With HSE06+D3(BJ) + transition-state theory with a kT/h prefactor, we obtain for near-interface V_O, amorphous HfO2 on 1L WSe2 (1.5 Å into the amorphous HfO2 from interface 2, total charge +1, reaction: H in the O vacancy → the vacancy + H on a nearby anion) (remark: one path at one site in one model; may include a change elsewhere in the stack; not checked against measurements) a log10(k_forward [s⁻¹]), ZPE included, at 125 °C of -15.1, a log10(k_forward [s⁻¹]), ZPE included, at 400 °C of -3.4, a log10 k_−1 (k_−1 in s⁻¹, reverse step, ZPE-corrected) at 125 °C of 7.3 and a log10 k_−1 (k_−1 in s⁻¹, reverse step, ZPE-corrected) at 400 °C of 9.8. Calculations on a Si dangling bond (three O back bonds) near the SiO2/Si(001) interface (model 2) (2.6 Å into the amorphous SiO2 from interface 1, total charge 0, reaction: Si-H + H2S → Si-SH + H2) with HSE06 + transition-state theory with a kT/h prefactor (remark: one path at one site in one model; more than one step, with one saddle converged; not checked against measurements) yield a log10(k_forward [s⁻¹]), ZPE included, at 125 °C of -17.5, a log10(k_forward [s⁻¹]), ZPE included, at 400 °C of -4.9, a log10 k_−1 (k_−1 in s⁻¹, reverse step, ZPE-corrected) at 125 °C of -16.2 and a log10 k_−1 (k_−1 in s⁻¹, reverse step, ZPE-corrected) at 400 °C of -4.1. With RPBE + transition-state theory with a kT/h prefactor, we obtain for a regular Si-O bond near the interface of HfSiO4 on Si(001) (0.1 Å into the Si from interface 1, the upper (001) face of Si against HfSiO4, total charge 0, reaction: Si-O + H2 → Si-H + H-O) (remark: one path at one site in one model; not checked against measurements) a log10(k_forward [s⁻¹]), ZPE included, at 125 °C of -14.5, a log10(k_forward [s⁻¹]), ZPE included, at 400 °C of -3.0, a log10 k_−1 (k_−1 in s⁻¹, reverse step, ZPE-corrected) at 125 °C of 1.3 and a log10 k_−1 (k_−1 in s⁻¹, reverse step, ZPE-corrected) at 400 °C of 6.3. With RPBE + transition-state theory with a kT/h prefactor, we obtain for a Ge dangling bond, two Ge and one Si backbonds, near the SiO2/Si0.25Ge0.75(001) interface with relaxed Si0.25Ge0.75 (0.5 Å into the Si0.25Ge0.75 from interface 2, total charge 0, reaction: Ge• + HCl → Ge-Cl + H) (remark: one path at one site in one model; a route with other bond changes is lower; not checked against measurements) a log10(k_forward [s⁻¹]), ZPE included, at 125 °C of -2.4 and a log10(k_forward [s⁻¹]), ZPE included, at 400 °C of 4.1. Calculations on an O vacancy near the SiO2/4H-SiC interface on the polar basal-plane faces (3.5 Å into the amorphous SiO2 from interface 1, the Si face, (0001), of 4H-SiC against SiO2, total charge 0, reaction: Si-Si + NH3 → Si-NH2 + H-Si) with HSE06 + transition-state theory with a kT/h prefactor (remark: one path at one site in one model; the bonds that change differ from those named; more than one step, with one saddle converged; not checked against measurements) yield a log10(k_forward [s⁻¹]), ZPE included, at 125 °C of -34.8, a log10(k_forward [s⁻¹]), ZPE included, at 400 °C of -15.1, a log10 k_−1 (k_−1 in s⁻¹, reverse step, ZPE-corrected) at 125 °C of -40.8 and a log10 k_−1 (k_−1 in s⁻¹, reverse step, ZPE-corrected) at 400 °C of -18.6. With r2SCAN+rVV10 + transition-state theory with a kT/h prefactor, we obtain for an O vacancy near the interface of SiO2 on Ge(001) (0.5 Å into the amorphous SiO2 from interface 1, total charge 0, reaction: Si-Ge + H2O → Si-OH + H-Ge) (remark: one path at one site in one model; may include a change elsewhere in the stack; more than one step, with one saddle converged; not checked against measurements) a log10(k_forward [s⁻¹]), ZPE included, at 125 °C of 0.6, a log10(k_forward [s⁻¹]), ZPE included, at 400 °C of 5.8, a log10 k_−1 (k_−1 in s⁻¹, reverse step, ZPE-corrected) at 125 °C of -4.1 and a log10 k_−1 (k_−1 in s⁻¹, reverse step, ZPE-corrected) at 400 °C of 3.1.